| crystal | symmetry | method | G [GPa] | tensile modulus [GPa] | Poisson's ratio | volumetric mass density [g cm⁻³] | B [GPa] | Ranganathan–Ostoja-Starzewski anisotropy index |
|---|---|---|---|---|---|---|---|---|
| Zr4SiN2 | Cmcm | r2SCAN | 101 | 257 | 0.27 | 6.50 | 184 | 0.32 |
| Er$_{3}$Co$_{2}$Ge$_{4}$ | C2/m | r2SCAN | 62.2 | 155 | 0.25 | 9.23 | 103 | 0.54 |
| BaLaInO$_{4}$ | P2$_{1}$/c | r2SCAN | 46.6 | 122 | 0.31 | 6.62 | 109 | 0.33 |
| Sc$_{6}$FeZn$_{5}$ | Immm | r2SCAN | 47.6 | 119 | 0.25 | 5.00 | 79.7 | 0.96 |
| Sr$_{3}$Rh$_{4}$Ga$_{4}$ | I-43m | r2SCAN | 36.8 | 97.4 | 0.32 | 6.82 | 91.9 | 0.01 |
| LaPd$_{2}$PtSi | P4mm | r2SCAN | 41.5 | 113 | 0.36 | 10.1 | 131 | 0.50 |
| K$_{3}$PdH$_{5}$ | P4/mbm | r2SCAN | 10.3 | 26.0 | 0.27 | 2.43 | 18.6 | 0.33 |
| MgSeO$_{3}$ | Pnma | r2SCAN | 61.9 | 152 | 0.23 | 4.42 | 93.1 | 0.22 |
| Mg2IrAl | P63/mmc | r2SCAN | 45.3 | 118 | 0.31 | 6.39 | 99.3 | 0.16 |
| YMgPt4Al2 | R-3m | r2SCAN | 51.6 | 138 | 0.33 | 11.6 | 133 | 0.48 |
| Sr$_{2}$YAsO$_{6}$ | Fm-3m | r2SCAN | 84.7 | 216 | 0.27 | 5.56 | 159 | 0.32 |
| BaCo$_{2}$Ge$_{2}$ | Fddd | r2SCAN | 33.5 | 87.6 | 0.31 | 6.74 | 74.9 | 0.52 |